[HSEsol] InGaZnO4 (space group P2/m), F on O's site next to interstitial F, with its cations ordered, in its lowest form at each charge (remark: its two charges lie on unlike sites or axes; not checked against measurements): transition level above valence band (+1/0) = 0.41 eV, pressure coefficient of the transition level's height above the valence band (+1/0) = -13 meV/GPa, pressure coefficient of the transition level's depth below the conduction band (+1/0) = 36 meV/GPa
[HSE06] Sn_ads on free-standing monolayer puckered SnSe (remark: such values missed their lab check): transition level above valence band (0/-1) = 1.38 eV, transition level below conduction band (0/-1) = 0.22 eV, transition level relative to the vacuum level (0/-1) = -3.39 eV
[DD-RSH-CAM] monoclinic HfO2 (space group P21/c), Li on Hf's site (remark: a charge may not be stable): transition level above valence band (+1/0) = 2.19 eV, transition level below conduction band (+1/0) = 4.60 eV, transition level above valence band (0/-1) = 2.34 eV, transition level below conduction band (0/-1) = 4.44 eV
[DD-RSH-CAM] orthorhombic germanium selenide, nickel at an interstitial site (remark: a lower state may be missing; less sure for a partly filled d or f shell; a charge may not be stable; this method missed its lab check): transition level above valence band (+2/+1) = 1.07 eV, transition level below conduction band (+2/+1) = 0.22 eV, transition level above valence band (+1/0) = 1.09 eV, transition level below conduction band (+1/0) = 0.20 eV
[r2SCAN] cubic indium oxide, selenium substitutional on oxygen, in its lowest form at each charge (remark: not checked against measurements): transition level above valence band (+2/0) = 0.94 eV, pressure coefficient of the transition level's height above the valence band (+2/0) = -2 meV/GPa, pressure coefficient of the transition level's depth below the conduction band (+2/0) = 35 meV/GPa
[r2SCAN with HSE06 band edges] zincblende GeSi, manganese at an interstitial site (remark: a lower state may be missing; less sure for a partly filled d or f shell): transition level above valence band (+1/0) = 0.72 eV, transition level below conduction band (+1/0) = 0.38 eV
[DD-RSH-CAM] wurtzite AlN (space group P63mc), W on Al's site (remark: spin-orbit coupling matters here, and is left out; less sure for a partly filled d or f shell; a charge may not be stable): transition level above valence band (0/-1) = 5.38 eV, transition level below conduction band (0/-1) = 1.02 eV, transition level above valence band (-1/-2) = 5.54 eV, transition level below conduction band (-1/-2) = 0.85 eV
[DD-RSH-CAM] HZO (space group P2_1), carbon at an interstitial site, an ordered alloy (remark: a lower state may be missing; this method missed its lab check): transition level above valence band (+4/+2) = 3.54 eV, transition level below conduction band (+4/+2) = 3.20 eV